Task: estimate the r2SCAN+rVV10 result for an isolated Ru adatom on 1 ML pseudomorphic Pd/Ru(0001) (remark: not checked against measurements; the added element's arrangement is assumed).
Answer: hopping diffusion barrier in the easiest direction 0.103 eV

Task: estimate the DFT-HSE06 result for Au incorporated on the In sublattice in InP (total magnetization (μB): 1 for q = -1, 0 for q = -2) (remark: from an extrapolated curve; such barriers missed their lab check, and real ones can be far lower).
Answer: classical capture barrier from the configuration-coordinate curves (hole capture at charge -2) 0.95 eV

Q: What does r2SCAN with semicore states give for an O atom (bonded to 1 In and 2 Zn at 1.89 to 2.10 Å) in amorphous In-Zn oxide (In:Zn = 1:3) (defect-free, quenched sample 2) (remark: such values missed their lab check; a learned potential made the glass)?
A: The quadrupole coupling C_Q of ¹⁷O is 4.86 MHz.

Task: estimate the RPBE//rev-vdW-DF2 result for Ir(CH3C(O)CC(CH3)O)(acac)2 adsorbed on Ir(111) precovered with 15.5 Si per nm² (1.61 nm² cell, acac: acetylacetonate) (remark: the same calculation in rev-vdW-DF2 missed its lab check on clean surfaces; an adsorbed state may be short-lived).
Answer: formation energy (against Ir(s), CH4(g), H2O(g) and H2(g)) 21.64 eV

Task: estimate the ωB97X-D3(BJ) result for the pre-reaction complex in the gas-phase reaction of MoCl<sub>5</sub> with Si(OH)(CH<sub>3</sub>)(OSiH<sub>3</sub>)<sub>2</sub> to give Mo(OSi(CH<sub>3</sub>)(OSiH<sub>3</sub>)<sub>2</sub>)Cl<sub>4</sub> and HCl (doublet; second reactant: a molecular model of a silanol beside a methyl; surface modeled: a low-k organosilicate).
Answer: H-Cl distance (bond that the reaction forms) 2.71 Å and H-Cl Mayer bond order (bond that the reaction forms) 0.00

Q: What does r2SCAN+rVV10 give for benzaldehyde adsorbed on TiN(111), with a full layer of NH in the places of the next N (intact molecule, surface coverage 1.08 nm^-2) (remark: an idealized termination)?
A: The net Bader charge on the adsorbate is -0.20 e and the work function change on adsorption is 0.50 eV.

Q: What does HSE06 on r2SCAN geometries give for an O atom (of a hydroxyl; neighbours Zn at 1.95 Å (which has 4 O), Zn at 1.99 Å (4 O), Zn at 2.04 Å (4 O); H at 1.030 Å; 1.03 Å from the defect) at interstitial H (charge +1; as a hydroxyl; nearest metals Zn at 2.4 Å, Zn at 2.6 Å, Zn at 2.6 Å, Zn at 2.6 Å and Zn at 2.7 Å) in non-crystalline In-Zn oxide of metal composition In:Zn = 1:2 (remark: such values missed their lab check; a learned potential made the glass; the structure isn't a minimum in HSE06)?
A: The quadrupole coupling C_Q of ¹⁷O is -3.03 MHz and the field-gradient asymmetry η is 0.33.

Q: What does PBEsol + harmonic transition-state theory on rescaled r2SCAN geometries and vibrations give for Br migration by the interstitial mechanism in CuAl2 (space group I4/mcm) (in the slowest direction, within the (001) plane) (remark: not checked against measurements; the small cell strains the interstitial, raising its energy; the small cell strains the saddle, raising its energy; the whole cell distorts at a saddle, so it may depend much on the cell's size; one saddle of the network is mostly a move of host atoms, with an assumed prefactor; one hop wasn't confirmed by a DFT saddle, so a barrier may be higher; most of the impurity would be trapped at vacancies, so a measured diffusivity would be lower)?
A: The log10 of the diffusivity in m²/s (100 °C) is -29.2, the log10 of the diffusivity in m²/s (400 °C) is -18.9, the log10 of the diffusivity in m²/s (800 °C) is -13.9, the activation energy of diffusion (Arrhenius slope at 400 °C) is 1.74 eV and the log10 of the diffusion prefactor D0 in m²/s (400 °C) is -5.8.

Q: What does CCSD(T)//ωB97X-D3(BJ) give for the gas-phase dissociative ionization e⁻ + InH2(OH) → InH2⁺ + OH + 2 e⁻ (remark: not checked against measurements)?
A: The thermochemical threshold energy at 0 K is 10.67 eV.

Q: What does DFT-PBEsol give for antipolar orthorhombic (Pbca) Hf0.5Zr0.5O2 with Ce on 6.25% of the cation sites (clamped to the polar phase's (001) plane at -3% biaxial strain, in its own lowest orientation, one quasi-random Hf15Zr15Ce2O64 cell) (remark: not checked against measurements)?
A: The shortest edge of the pseudocubic cell is 4.909 Å, the middle edge of the pseudocubic cell is 5.103 Å and the longest edge of the pseudocubic cell is 5.299 Å.

Task: estimate the rev-vdW-DF2 result for AlH2Cp adsorbed on Al/Sc-terminated Al3Sc(111) (remark: some starts fell apart, so it may be short-lived).
Answer: zero-point energy change on adsorption 0 eV, work function change on adsorption (one adsorbate per 1.16 nm²) -0.31 eV and highest harmonic wavenumber of the adsorbate 3129 cm-1

Task: estimate the scalar-relativistic PBE0 result for an isolated neutral Ag–Ta atom pair (lowest-energy electronic solution found, vs. two non-interacting atoms) (remark: not checked against measurements).
Answer: interaction energy (0.4 Å apart) 7703.7 eV, interaction energy (0.45 Å apart) 5322.8 eV, interaction energy (0.5 Å apart) 3753.2 eV, interaction energy (0.6 Å apart) 2015.7 eV, interaction energy (0.7 Å apart) 1150.4 eV and interaction energy (0.8 Å apart) 670.0 eV

Task: estimate the DFT-PBEsol result for Al<sub>5</sub>W (space group P6<sub>3</sub>22) (remark: not checked against measurements).
Answer: electron-phonon coupling constant λ 0.165, transport electron-phonon coupling constant λ_tr (along a) 0.160, transport electron-phonon coupling constant λ_tr (along c) 0.178 and logarithmic average phonon energy ω_log 25.0 meV

Q: What does DFT-r2SCAN give for S incorporated on the O sublattice in baddeleyite (ZrO<sub>2</sub>) (O sublattice position coordinated by 3 Zr atoms, mean separation 2.09 Å, total spin magnetization 1 μB (charge state +3), 0 μB (charge state +2), metastable state of the +2 defect) (remark: it has rearranged away from the named sites; one charge is never the lowest (negative U); such values missed their lab check)?
A: The emission width at 0 K (electron capture at charge +3) is 0.53 eV.

Q: What does r2SCAN molecular dynamics give for one impact of a neutral 5 eV Ar atom on graphite(0001) surface (polar angle of incidence 45°, impact parameters of 1.42 Å and 0.43 Å with respect to two first-layer C atoms, surface temperature 0 K, depth counted downward from the top host atom) (remark: the total energy wasn't well conserved; one trajectory, not a mean)?
A: The kinetic energy of the slab (at 1.3 fs) is 0.00 eV, the kinetic energy of the slab (at 15.6 fs) is 0.01 eV, the kinetic energy of the slab (at 28.6 fs) is 0.08 eV, the kinetic energy of the slab (at 44.2 fs) is 0.58 eV, the kinetic energy of the slab (at 62.4 fs) is 0.94 eV and the kinetic energy of the slab (at 80.6 fs) is 0.99 eV.

Q: What does ωB97M-V//ωB97X-D3(BJ) give for gaseous Ru(C2H4) (name: (ethylene)ruthenium)?
A: The Ru 4d share of the orbital emptied by vertical ionization is 97 % and the root-mean-square radius of the orbital emptied by vertical ionization is 1.1 Å.

Q: What does DFT-r2SCAN give for the O atom (of those within 4 Å) whose 1s level changes most at interstitial H (charge -1) in amorphous In-Ga oxide (In:Ga = 2:1) (remark: such values missed their lab check; a learned potential made the glass; some sites include a lasting rearrangement of the glass; most sites probably have a lower form)?
A: The size of the quadrupole coupling C_Q of ¹⁷O (mean over 8 sites) is 4.28 MHz, the size of the quadrupole coupling C_Q of ¹⁷O (lowest of 8 sites) is 2.39 MHz, the size of the quadrupole coupling C_Q of ¹⁷O (highest of 8 sites) is 5.95 MHz and the scatter (1σ) of the size of the quadrupole coupling C_Q of ¹⁷O (over 8 sites) is 1.11 MHz.

Task: estimate the r2SCAN+rVV10 result for a rearranged form of bare C54-TiSi2(001), after adsorbing 3.8 Cl per nm² (1.57 nm² cell) (remark: a rebuilt layer, which a real surface needn't reach; from a provisional projection).
Answer: mean Cl-Ti ICOHP (added Cl bonded to 1 Ti) -4.62 eV and mean Cl-Ti bond order ICOBI (added Cl bonded to 1 Ti) 0.88

Q: What does rev-vdW-DF2//r2SCAN+rVV10 give for the reaction O-H* + SiMe3(NEt2) → O-SiMe3* + HNEt2 (first ligand exchange) on OH-covered a-SiO<sub>2</sub> with 4.1 OH nm⁻² (1.45 nm² simulation cell) (remark: not checked against measurements; one patch of a glass that a learned potential made; the reference surface relaxed to a lower form)?
A: The adsorption energy before reaction (negative if bound) is -0.97 eV, the reaction energy (from the separated reactants to the separated products) is -0.95 eV, the reaction energy (from the separated reactants to the separated products, at the best site found) is -1.00 eV, the reaction energy (from the separated reactants to the adsorbed products, before desorption) is -1.46 eV and the desorption energy of the gaseous product is 0.51 eV.

Task: estimate the G₀W₀@r2SCAN + r2SCAN relaxation energies result for Ag incorporated on the In sublattice in ZnInGaO<sub>4</sub> (space group R3m) (remark: less sure for a partly filled d or f shell; a charge may not be stable; the host's gap may be too narrow; a doubtful quasiparticle; not converged with the cell's size; not checked against measurements).
Answer: transition level above valence band (-1/-2) 3.08 eV

Task: estimate the LAK on r2SCAN geometries result for an O atom (bonded to 3 In and 1 Zn; 3.78 Å from the defect) at an O vacancy holding two H (charge 0; as two H on metals; the missing O was bonded to 2 In and 2 Zn; nearest metals In at 2.1 Å, Zn at 2.2 Å, Zn at 2.3 Å, In at 2.3 Å and Zn at 3.3 Å) in non-crystalline In-Zn oxide of metal composition In:Zn = 2:1 (remark: such values missed their lab check; a learned potential made the glass).
Answer: quadrupole coupling C_Q of ¹⁷O -2.91 MHz

Q: What does RPBE//rev-vdW-DF2 give for BN* → B* + N* on Mo(321) (remark: not checked against measurements)?
A: The reaction energy (each species adsorbed separately) is 0.55 eV.

Q: What does r2SCAN+rVV10 give for the reaction Si-H* + Hf(MeCp)2Me2 → Si-Me* + HfH(MeCp)2Me (Hf(MeCp)2Me2 = dimethylbis(methylcyclopentadienyl)hafnium) on H/Si(100)-(2×1) at one H per dimer atom (1.18 nm² periodic slab model) (remark: not checked against measurements)?
A: The reaction energy (from the separated reactants to the adsorbed products) is -0.64 eV, the reaction energy (from the separated reactants to the separated products) is -0.16 eV and the desorption energy of the gaseous product is 0.48 eV.

Task: estimate the r2SCAN+rVV10 result for a free-standing (111) film of 3 cation layers cut from polar orthorhombic (Pca21) HfO2 (polar axis c, 1×2 cell, with 1 × (O²⁻ added on the positive face and O²⁻ taken off on the negative face) per 90 Å² cell) (remark: not checked against measurements).
Answer: mean bond length of O bound to 2 cations (at the polarization's positive face) 2.04 Å, mean Bader charge of O bound to 2 cations (at the polarization's positive face) -1.28 e, mean bond length of O bound to 3 cations (at the polarization's positive face) 2.15 Å, mean Bader charge of O bound to 3 cations (at the polarization's positive face) -1.32 e, mean bond length of O bound to 4 cations (at the polarization's positive face) 2.19 Å and mean Bader charge of O bound to 4 cations (at the polarization's positive face) -1.34 e